Computed values

Formula; Symmetry; System; Method; Remark; Result
orthorhombic Ga2Ba3Si2; Immm, #71; neutral Ar_i center, 35-atom cell, from the pure elements; hybrid DFT (HSE06); doubtful: it includes the strain energy of another functional's geometry; defect formation energy 2.4 eV
ZnCdSiF8; Cm; -; DFT (r2SCAN); -; mean electron mass 0.49 m_e
monoclinic RhAsTe(010) surface; P2_1/c, #14; 12.3 Å film; DFT (PBEsol); -; work function 4.8 eV
Y2Nb2C3; P-1; neutral C vacancy (next to 3 Nb and 3 Y), 35-atom cell; HISS; -; density of states within about 0.4 eV of the Fermi level 0.335 states/eV per atom
trigonal Ti3Hf3TeS5Se6; P3, #143; far pair; r2SCAN+D3(BJ); doubtful: the reference from which the result counts may be unsound; interaction energy of the pair (negative for attraction) -0.515 eV
tetragonal ZrHf3O8; I-42m, #121; -; DFT (r2SCAN); -; "theoretical widest gap near the Fermi level 5.035 eV; theoretical gap between filled and empty levels 5.035 eV"
trigonal MoNb2ZrS8; P3m1, #156; neutral Mo_S center (site 4 of 8), 36-atom cell; PBEsol+DMFT; doubtful: a label or description may not fit the structure that was computed; "largest lasting moment of a d shell in the paramagnet 1.878 μB; largest instantaneous moment of a d shell 2.442 μB"
tetragonal VSi2; I4/mmm, #139; neutral H_i center, 27-atom cell; DFT (r2SCAN); -; density of states within about 0.4 eV of the Fermi level 0.373 states/eV per atom